DFT results

Crystal	Symmetry	Case	Theory	Theoretical E_LUMO − E_HOMO [eV]
Cd2HgTe3	Pm	Zn substituting for Cd (site 4 of 4), 1 in 8	GGA-PBEsol	0.099
PdTa2Se5 (palladium tantalum selenide)	-	point defect Pd_Se^{×} (next to 2 Pd and 2 Ta) in a sheet, simulation box of 32 atoms	GGA-PBEsol	0.000
ScAl2N3 (scandium aluminum nitride)	P-3m1	point defect V_N^{×} (next to 1 Al and 4 Sc), simulation box of 36 atoms	DFT-LDA	0.000
ScSbSeTe2	Cm	point defect Pb_Sc (9-fold site), substitution level 1/6	PBE+D3(BJ)	0.000